Computed values

ordered Sr0.5Ca0.5Al2PtPb (Amm2); r²SCAN; avg. distance from Ca to its 16 NNs: 3.528 Å